Computed values

With r2SCAN+rVV10, we obtain for ordered SnS₀.₇₅Se₀.₂₅Te [P3m1, No. 156] a formation enthalpy of -0.27 eV atom⁻¹. With MACE-MPA-0 (machine-learned potential), we obtain for Zr₂TiAg₃Zn₃In₃ [Cmm2, No. 35] a formation enthalpy of -0.14 eV atom⁻¹.